DFT results

Q: What does r²SCAN give for ThPd (space group Pnma) (+1.5% biaxial strain in the (001) plane)?
A: The longest distance from Th to its first shell of neighbours is 3.167 Å and the strain normal to the (001) plane is -2.290 %.